{"formula": "Bi2 F8 Rb1", "sg": "C2/m, #12", "xc": "r²SCAN", "bulk resistivity times mean free path along the axis where the product is largest [×10⁻¹⁶ Ω m²]": 125}
{"formula": "Fe1 Mn1 V6", "sg": "I4/mmm, #139", "xc": "r²SCAN", "formation energy [eV/atom]": -0.09}
{"formula": "ScRh2Sb", "sg": "I4/mmm", "xc": "r²SCAN", "volume per atom [Å³ per atom]": 16.4}
{"formula": "Al2 Ca1 Se4", "sg": "Cccm, #66", "xc": "r2SCAN+rVV10", "elastic stiffness constant C44 [GPa]": 10.3, "elastic stiffness constant C55 [GPa]": 25.2, "elastic stiffness constant C66 [GPa]": 27.8}
{"formula": "Ag3AuCl8", "sg": "C2/m", "xc": "r2SCAN+rVV10", "DOS at E_F with SOC [per eV per atom]": 0.38}
{"formula": "C13H13Br3O3", "sg": "P-1, #2", "xc": "r2SCAN+rVV10", "per-atom electron population of the occupied C(2p) states": 2.7, "mean energy of the filled carbon 2p states measured from the valence band edge [eV]": -4.82, "per-atom electron population of the occupied H(1s) states": 0.7, "mean energy of the filled hydrogen 1s states measured from the valence band edge [eV]": -5.16, "per-atom electron population of the occupied O(2p) states": 4.5, "mean energy of the filled oxygen 2p states measured from the valence band edge [eV]": -3.82}
{"formula": "Ag1 Bi4 La2", "sg": "P-4m2, #115", "xc": "r2SCAN+rVV10", "wavelength of the reflectance dip [nm]": 660, "reflectivity at the dip wavelength [%]": 41}
{"formula": "Ir5 Ru1 V2", "sg": "Pbam, #55", "xc": "r²SCAN", "volume per atom [Å³ per atom]": 13.8}
{"formula": "Co3 Ti4 Zn1", "sg": "Pmmm, #47", "xc": "r²SCAN", "per-atom electron population of the occupied Ti(3d) states": 3.0, "Ti 3d-band center vs. E_F (occupied states) [eV]": -2.07, "per-atom electron population of the occupied Co(3d) states": 7.8, "Co 3d-band center vs. E_F (occupied states) [eV]": -2.65, "per-atom electron population of the occupied Zn(3d) states": 9.9, "Zn 3d-band center vs. E_F (occupied states) [eV]": -7.46}
{"formula": "Cu1 Zn3 Zr2", "sg": "P63/mmc, #194", "xc": "r²SCAN", "volume per atom [Å³ per atom]": 16.2}
{"formula": "Mg3Cr2O8", "sg": "C2221", "xc": "r2SCAN+U", "shortest Cr–O distance [Å]": 1.68, "shortest Mg–O distance [Å]": 2.01}
{"formula": "Li3 Na1 S6 Zr2", "sg": "C2/m, #12", "xc": "r²SCAN", "formation energy [eV/atom]": -1.69}
{"formula": "TiO(SO4)·H2O", "sg": "P212121, #19", "xc": "r²SCAN", "hole effective mass along the a axis [mₑ]": 0.75}
{"formula": "Pt2 Ta1 Ti1", "sg": "P4/mmm, #123", "xc": "r²SCAN", "unscreened Drude plasma energy [eV]": 6.09, "minimum unscreened plasma energy over polarizations [eV]": 6.03, "lowest plasmon frequency [eV]": 13.49, "plasmonic figure of merit −ε′/ε″ at 633 nm": 0.24, "solar absorptivity of the opaque material [%]": 39, "daylight transmission at 10 nm thickness [%]": 19}
{"formula": "Cl6 Cs1 Fe2 Li1", "sg": "P1, #1", "xc": "r2SCAN+U+rVV10", "largest magnetic moment from the spin density integrated over an atomic sphere [Bohr magnetons]": 3.48}
{"formula": "Ir1 Sn1 Zr1", "sg": "P-62m, #189", "case": "119Sn Mössbauer spectroscopy", "xc": "r²SCAN", "Sn Mössbauer isomer shift with respect to CaSnO3 or SnO2 [mm/s]": 1.41, "quadrupole splitting (QS) at the Sn site [mm/s]": 0.28, "EFG tensor eigenvalue V_zz for Sn [×10²¹ V/m²]": -3.38, "electric field gradient asymmetry η at the tin nucleus": 0.07}
{"formula": "Ag4 Si2 Sr3", "sg": "C2/m, #12", "xc": "r²SCAN", "energy width ΔE of the hyperbolic window [eV]": 0.25, "average interband dielectric loss factor ε″ over the 800–2500 nm band": 27}
{"formula": "ZrNi2ZnAl4", "sg": "I4/mmm", "xc": "r²SCAN", "abs(C_Q) for Ni [MHz]": 8.75, "highest NQR transition frequency for Ni [MHz]": 4.37, "EFG tensor eigenvalue V_zz for Zn [×10²¹ V/m²]": 5.25, "electric field gradient asymmetry η at the zinc nucleus": 0.00, "abs(C_Q) for Zn [MHz]": 15.5, "highest NQR transition frequency for Zn [MHz]": 4.65}
{"formula": "Ga2HfBr6", "sg": "P-31m", "xc": "r2SCAN+rVV10 shifted to the HSE06 gap", "E_onset (direct absorption, α = 1/μm) [eV]": 3.00, "theoretical absorption onset energy minus bandgap [eV]": 0.06, "E_onset (direct absorption, α = 10/μm) [eV]": 3.15, "direct absorption coefficient at 589 nm [per μm]": 0.00, "ideal solar cell efficiency η (thickness L = 0.5 μm, direct absorption) [%]": 4.4}
{"formula": "Ga3 La2 Mn1 Pt4", "sg": "P-4m2, #115", "xc": "r²SCAN", "formation energy [eV/atom]": -1.01}
{"formula": "Cu3 O2 Se2 Sr2", "sg": "I4/mmm, #139", "xc": "r²SCAN", "partial DOS of Sr 4d states at E_F per eV and Sr atom": 0.027, "partial DOS of Cu 3d states at E_F per eV and Cu atom": 0.29, "partial DOS of O 2p states at E_F per eV and O atom": 0.057, "partial DOS of Se 4p states at E_F per eV and Se atom": 0.35}
{"formula": "K1 O8 V4", "sg": "C2/m, #12", "xc": "r2SCAN+U", "per-atom electron population of the occupied K(3p) states": 6.0, "mean energy of the filled potassium 3p states measured from the valence band edge [eV]": -13.72, "per-atom electron population of the occupied V(3d) states": 3.0, "mean energy of the filled vanadium 3d states measured from the valence band edge [eV]": -3.70, "per-atom electron population of the occupied O(2p) states": 4.9, "mean energy of the filled oxygen 2p states measured from the valence band edge [eV]": -4.41}
{"formula": "Ce1 O3 V1", "sg": "P21/c, #14", "xc": "r2SCAN+U", "⟨V_Bader⟩(Ce) [Å^3]": 16.8, "⟨V_Bader⟩(V) [Å^3]": 7.6, "⟨V_Bader⟩(O) [Å^3]": 11.9}
{"formula": "TlBa2F8", "sg": "Imm2", "xc": "HSE06", "max. abs. magnetic moment per F atom (within atomic spheres) [Bohr magnetons]": 0.37}
{"formula": "H2 Se1 Tl2", "sg": "C2/m, #12", "xc": "r2SCAN+rVV10", "density-of-states mass m_d* for holes [mₑ]": 1.6, "VB effective density of states at 300 K [cm^-3]": 5.2e+19, "splitting of the top two valence bands [eV]": 0.66}
{"formula": "B1 Ge3 H4 N1 O8", "sg": "P-1, #2", "xc": "r²SCAN", "elastic stiffness constant C44 [GPa]": 17.5, "elastic stiffness constant C55 [GPa]": 30.7, "elastic stiffness constant C66 [GPa]": 21.8, "elastic stiffness constant C14 [GPa]": 14.8, "elastic stiffness constant C15 [GPa]": 4.8, "elastic stiffness constant C16 [GPa]": 6.3}
{"formula": "Ca3 Mg7 Pt4", "sg": "C2/m, #12", "xc": "r²SCAN", "elastic stiffness constant C46 [GPa]": 2.7}
{"formula": "Hf2 Na3 Pa1 S6", "sg": "C2/m, #12", "xc": "r²SCAN", "net magnetic moment μ [Bohr magnetons per atom]": 0.00}
{"formula": "HfVO4", "sg": "I41md", "xc": "r2SCAN+U", "electron effective mass [mₑ]": 3.60}
{"formula": "Ga1 Pt3 Sr4", "sg": "Pmm2, #25", "xc": "r²SCAN", "shortest Pt–Ga distance [Å]": 2.51, "distance between nearest platinum atoms [Å]": 2.80, "shortest Sr–Pt distance [Å]": 3.08}
{"formula": "Ru1 Sb1 Ti1", "sg": "Pnma, #62", "xc": "r²SCAN", "abs(C_Q) for Ru [MHz]": 45.1, "highest NQR transition frequency for Ru [MHz]": 12.3, "EFG tensor eigenvalue V_zz for Sb [×10²¹ V/m²]": -2.76, "electric field gradient asymmetry η at the antimony nucleus": 0.21, "abs(C_Q) for Sb [MHz]": 36.2, "highest NQR transition frequency for Sb [MHz]": 10.8}
{"formula": "CaLaRhGe2", "sg": "C2/m", "xc": "r²SCAN", "average Bader charge of Ca [e]": 1.36, "average Bader charge of La [e]": 1.54, "average Bader charge of Rh [e]": -1.06, "average Bader charge of Ge [e]": -0.92}